Calculations on orthorhombic Ir3AgCu4 (space group Pmm2, no. 25) with HSE06 yield a density of states within about 0.2 eV of the Fermi level of 0.458 states/eV per atom.